DFT results

When orthorhombic Mg2ZnO3 (magnesium zinc oxide) (Immm) is calculated with r2SCAN meta-GGA, the volume is 9.4 Å^3/atom. When Y3NbO7 (C2221) is calculated with r2SCAN meta-GGA, the volume is 13.3 Å^3/atom. We ran r2SCAN meta-GGA on orthorhombic intermetallic Li2Mg2Ga (Cmcm) and found that its volume is 18.2 Å^3/atom. When MgCdO2 (R-3m) is calculated with r2SCAN meta-GGA, the volume is 11.2 Å^3/atom.